Calculated properties

With vdW-DF-cx, we obtain for the (1 0 0) surface plane of TiO2(B) (C2/m) (film thickness 17.6 Å) an ionization potential of 7.5 eV. As measured, TiO2 (phase not stated) has an ionisation energy of 7.3 eV.
With optB86b-vdW, we obtain for an isolated sheet of rhombohedral WSSe (R3m) (5-layer) (remark: doubtful) an ionization potential of 5.7 eV.
With MS2, we obtain for the (100) surface of alpha-cristobalite SiO2 (P41212) (10.1 Å film) an ionization potential of 6.9 eV. As measured, SiO2 (amorphous) has an ionisation energy of 9.4 eV.
With DFT (r2SCAN), we obtain for the (11-20) 2H-Si0.5Ge0.5 surface (7.9 Å layer with hydrogen surface passivation) an ionization potential of 5.0 eV.